{"formula": "transition state for gas-phase oxidative addition of PH3 to PtCl2(CO)2 to give PtH(PH2)Cl2(CO)2", "case": "singlet path", "xc": "ωB97X-D3(BJ)", "P-H distance (breaking bond) [Å]": 1.63, "P-H Mayer bond order (breaking bond)": 0.62, "Pt-P distance (forming bond) [Å]": 2.52, "Pt-P Mayer bond order (forming bond)": 0.43, "Pt-H distance (forming bond) [Å]": 1.74, "Pt-H Mayer bond order (forming bond)": 0.34}